{"formula": "Ti₄Mn₄Al", "sg": "R3̄", "case": "element: Al, hole: whole", "xc": "r²SCAN, with a whole hole", "remark": "may be 1 to 2 eV off in a magnet with no gap", "first inflection of the Al K edge with a whole hole [eV]": 1558.4, "first peak of the Al K edge with a whole hole [eV]": 1563.4, "tallest peak of the Al K edge with a whole hole [eV]": 1567.9}